crystal & case & functional & remark & result \\
\hline
pristine Cu(111) & Mo atom (bonded to 5 Cl, and to 3 Cu of the surface) of intact adsorbed MoCl5, at a coverage of 1.14/nm² & RPBE ΔSCF on r²SCAN+rVV10 geometries & not checked against measurements; about the mean of a spin-split line; may include a change of magnetic state; less sure for a transition metal in a compound & vacuum-referenced Mo 3d5/2 binding-energy shift from Mo bonded to 6 C in gas-phase molybdenum hexacarbonyl (using the adsorbate-free surface's work function) -1.64 eV \\
hydroxylated α-cristobalite SiO2(101) (single silanols, 4.9 OH/nm²) & Mo atom (in Cl3HMoO; bonded to O and 3 Cl, and to O of the surface) of the adsorbed product of the step O-MoCl4* + H2O → O-MoCl3(OH)* + HCl (earlier: MoCl5 binds at O-H and loses Cl as HCl), at a coverage of 0.61/nm² & HSE06 ΔSCF on r²SCAN+rVV10 geometries & not checked against measurements; the product may have lower forms; about the mean of a spin-split line; functionals disagree widely; less sure for a transition metal in a compound & core-level Mo 3d5/2 binding-energy shift (relative to Mo bonded to 6 C in gaseous hexacarbonylmolybdenum) 4.32 eV \\